Crystal	Space group	System	Method	Remark	Result
(10-10)-oriented LaCl₃ surface	-	reaction LaH2* + Cl* → La vacancy + LaH2Cl(g) at a top La atom (originally bonded to 8 Cl), 1.96 nm² cell	ωB97M-V//r2SCAN+rVV10	not checked against measurements	E_des(etch product) 5.63 eV
monoclinic HfO2	P21/c	Ta on Hf's site next to Y on Hf's site, charge 0, atom: Y with 7 O at 2.16 to 2.33 Å, part of the defect	r2SCAN	-	Y Bader charge q (ground state) 2.23 e